First-principles data

crystal, symmetry, case, theory, remark, result
rhombohedral ordered Ga0.5Al0.5N, "R3m, No. 160", "tin-on-gallium substitution (Sn_{Ga}) (site 2 of 4), 8.33% Sn", r2SCAN, doubtful, total magnetization of the cell 0.266 μ_B; maximum local spin moment 0.034 μ_B
tetragonal Al2CoCu, "P4/mmm, No. 123", "(110) surface, 8.0 Å film", PBE, doubtful: it includes the strain energy of another functional's geometry, surface energy σ 1.52 J/m2
Y2Ni2Ge, -, "(100)-oriented film, about 8 Å thick (on the ordered crystal's own axes), with Co for the outermost Ni", PBEsol, doubtful, electronic density of states near the Fermi level (within about 0.2 eV) 0.948 states/eV per atom
Mg3Zn5O8, Cm, "neutral Mg-on-Zn antisite (site 2 of 4), 32-atom cell, from the pure elements", AM05, doubtful: it includes the strain energy of another functional's geometry, formation energy E_f -2.38 eV